Simulation summary

| crystal | symmetry | method | result |
|---|---|---|---|
| Al5P2AsSb2 | Imm2 | TASK | harmonic average of the effective mass of holes over crystal directions 0.299 mₑ |
| Pt5PdSe12 | C2/m | r²SCAN-L | computed E_gap 0.00 eV |